formula & method & remark & energy of dissociation at 0 K [eV] \\
\hline
gas-phase dissociation HfH(NMe2)⁺ → Hf(NMe2) + H⁺ & ωB97M-V//ωB97X-D3(BJ) & not checked against measurements & 10.01 \\